Computed values

According to PET-OMat-S (machine-learned potential), chromium(III) sulfide [R-3, No. 148] has a volume of 17.1 Å³/atom.